- SnCoRh₂(0 0 1) slab (space group I4/mmm), top layer a half layer of CoSn, then 2 Rh: DFT (r2SCAN) m_loc of the uppermost Co sites 2.27 μ_B, m_loc of the uppermost Rh sites 0.41 μ_B
- RbMnF₄·H₂O(1 0 1̄) slab (space group C2/c), top layer H, then HO: r2SCAN+U m_loc of the uppermost Mn sites 3.25 μ_B
- Cr₃NaO₈(1 0 1̄) slab (space group C2/m), top layer 2 O, then 2 O and Cr: r2SCAN+U m_loc of the uppermost Cr sites 0.05 μ_B
- In2VO5 (space group Pna21), (100) surface, ending in O over In, O, O and InV: r2SCAN+U m_loc of the uppermost V sites 0.76 μ_B
- PtAgF₆(1 1 2) slab (space group P1̄), top layer F, then F and 4 F: DFT (r2SCAN) m_loc of the uppermost Ag sites 0.38 μ_B
- iridium pentafluoride(1 0 0) slab (space group C2/c), top layer F, then F and IrF: r2SCAN+rVV10 m_loc of the uppermost Ir sites 0.83 μ_B
- MgMnC₂O₆(101̄1) slab (space group R3̄), top layer a half layer of MgO₂, then CO: r2SCAN+U m_loc of the uppermost Mn sites 4.18 μ_B
- nickel orthosilicate(1 0 0) slab (space group Fd3̄m), top layer a half layer of Ni₂O₄, then Si, Ni₂O₄, Si, Ni₂O₄, Si, Ni₂O₄ and Si: r2SCAN+U m_loc of the uppermost Ni sites 1.53 μ_B
- LiBa2OsO6 (space group Fm-3m), (110) surface, ending in 2 O over LiBa2OsO2: DFT (r2SCAN) m_loc of the uppermost Os sites 0.23 μ_B
- V₅Ge₃(0001) slab (space group P6₃/mcm), top layer a half layer of V, then V₃Ge₃: DFT (r2SCAN) m_loc of the uppermost V sites 1.73 μ_B
- Co₂GdSi₂(0 0 1) slab (space group I4/mmm), top layer a half layer of Gd, then Si: DFT (r2SCAN) m_loc of the uppermost Gd sites 7.13 μ_B
- Pt₃Co₈(3 1 2̄) slab (space group C2/m), top layer Pt3Co8, then Pt3Co8: DFT (r2SCAN) m_loc of the uppermost Co sites 2.10 μ_B, m_loc of the uppermost Pt sites 0.36 μ_B